Within r²SCAN on r²SCAN+rVV10 geometries, a C atom (bonded to 3 H and C; C-C 1.51 Å) of intact adsorbed AlMe2(OiPr) on a-SiO$_{2}$ (4.1 Si-CH$_{3}$/nm²) (θ = 0.69 nm⁻²) (remark: one small patch, and a learned potential made the glass) is found to have an atoms-in-molecules (AIM) charge on C in the ground state of 0.06 e, a Bader charge of C with the core hole (hole charge included) of -1.13 e and an increase in the adsorbate's Bader electron population with the core hole (an overestimate of the charge transfer) of 0.10. Within r2SCAN, the C$_{\mathrm{O}}$-S$_{\mathrm{O}}$ associate in monoclinic hafnium dioxide [P2$_{1}$/c, #14] (charge 0, on the O site with 3 Hf at 2.04 to 2.14 Å and the O site with 4 Hf at 2.14 to 2.25 Å, atom: C with 1 S at 1.82 Å and 4 Hf at 2.18 to 2.62 Å, part of the defect) is found to have a QTAIM atomic charge of C in the ground state of -1.39 e. A C atom (bonded to H, 2 C and Co; one of 5 alike) of intact adsorbed CoCp(CO)2 on uncovered (110) face of molybdenum (θ = 0.89 nm⁻²) was studied in r²SCAN on r²SCAN+rVV10 geometries, where its atoms-in-molecules (AIM) charge on C in the ground state equals -0.17 e, its Bader charge of C with the core hole (hole charge included) equals -1.25 e, its increase in the adsorbate's Bader electron population with the core hole (an overestimate of the charge transfer) equals 0.75 and its difference between the highest and lowest initial-state C 1s shifts of like atoms equals 0.20 eV. A C atom (bonded to H and 2 N, and to Ru of the surface; one of 2 alike) of intact adsorbed 1,2,4-triazole on uncovered (0001) face of ruthenium (θ = 0.99 nm⁻²) was studied in r²SCAN on r²SCAN+rVV10 geometries, where its atoms-in-molecules (AIM) charge on C in the ground state equals 0.88 e, its Bader charge of C with the core hole (hole charge included) equals -0.38 e, its increase in the adsorbate's Bader electron population with the core hole (an overestimate of the charge transfer) equals 0.87 and its difference between the highest and lowest initial-state C 1s shifts of like atoms equals 0.18 eV.